Simulation summary

Crystal  Space group  Method  Speed of sound (shear waves, polycrystal) [km s⁻¹]  Θ$_{D}$ (elastic) [K]
Cs2GeP2  Ibam  PBEsol  1.448  150.1
InGa$_{3}$Al$_{2}$Sb$_{6}$  Pmm2  PBEsol  2.341  250.2